* layered hexagonal Al0.75Sc0.25N doped with 16.7 cat% Y, held flat, lattice-matched in plane to wurtzite (0001), biaxially strained by 0%, one SQS supercell (Al28Sc12Y8N48): LDA (remark: not checked against measurements) ΔE vs. wurtzite film 187.9 meV per formula unit
* diamond cubic Si [Fd-3m], Ga on Si's site next to Pt on Si's site, net spin 0 μB at charge +1 and 1 μB at charge 0: HISS (remark: such barriers missed their lab check, and real ones can be far lower) activation barrier for capture of an electron at charge +1, Marcus model 0.79 eV, hole capture barrier from Marcus theory (initial charge state 0) 0.19 eV
* HfZrO4 [Pc], C on O's site next to a vacancy of O, polar orthorhombic phase, Hf and Zr in alternate (001) planes, charge +1, spin 1/2, on the O site with 2 Hf and 2 Zr at a mean 2.19 Å and the O site with 2 Hf and 2 Zr at a mean 2.19 Å, about C1 symmetry, nucleus: Zr with 6 O at 2.06 to 2.28 Å and 1 C at 2.32 Å, 2.32 Å from the atom with the most spin: r2SCAN on HSE06 geometries (remark: this charge is never the stable one; the isotropic part lacks core polarization; in a test radical the isotropic part was over 25% off the all-electron value) b(⁹¹Zr) (axial hf coupling, A∥ = a + 2b) -7.31 MHz
* CH3CC(ads) on hex. MoSi2(10-11) (Si-term.): rev-vdW-DF2 net adsorbate charge (Bader partitioning of the electron density) -2.23 e, adsorption-induced work function shift Δφ for a surface area of 1.07 nm² per adsorbate -0.28 eV, highest harmonic vibrational frequency of the adsorbate 2997 cm^-1
* gas-phase DEA reaction TaFCl + e⁻ → TaCl⁻ + F: PBE0-D3(BJ)//ωB97X-D3(BJ) (remark: not checked against measurements; includes a large, rough spin-orbit shift; a ground state's spin is unsure) thermochemical threshold Eth(0 K) 5.49 eV
* hydroxylated m-ZrO2(-111) with 4.5 bridging OH/nm², reaction O-H* + Ru(EtCp)2 → O-Ru(EtCp)* + EtCpH (Ru(EtCp)2 = bis(ethylcyclopentadienyl)ruthenium) at a full inhibitor layer of acetic acid (bound by AcOH + OH* → C2H3O2* + H2O; 4.5 per nm²), less one molecule per cell,, 1.33 nm² supercell: ωB97M-V//r2SCAN+rVV10 (remark: not checked against measurements) apparent barrier (transition state vs. separated reactants) 2.13 eV, Ea from the adsorbed state 3.46 eV, ΔE‡ shift of the TS level by the inhibitor (inhibited − uninhibited, best site on each) 1.12 eV, energy of the adsorbed products relative to the separated reactants 1.09 eV, overall reaction energy, separated reactants to separated products 1.49 eV
* amorphous SiCN:H with a hydrogen content of 39 at.% (simulation cell Si36N22C28H54), reaction Si-H + NH3 → Si-NH2 + H2 of one molecule with one Si-H bond, at one Si–H bond of length 1.5 Å chosen for a low saddle-point energy, with nearest neighbours 2 H, 1 N and 1 C for the attacked atom and 1 Si for the leaving atom: r2SCAN on r2SCAN+rVV10 geometries (remark: the same calculation in r2SCAN+rVV10 missed its lab check on reaction energies; the glass is a bond-switching model) reaction energy (relative to the gas-phase molecule and pristine glass, by-product in the gas phase, negative if exothermic) -0.38 eV
* an isolated pair of neutral B and Au atoms, lowest electronic state found, head-on collision, by centre-of-mass energy: scalar-relativistic Hartree-Fock (remark: not checked against measurements) r_min at 1 eV 1.564 angstrom, r_min at 3 eV 1.464 angstrom, r_min at 10 eV 1.280 angstrom, r_min at 30 eV 1.075 angstrom, r_min at 100 eV 0.842 angstrom, r_min at 300 eV 0.636 angstrom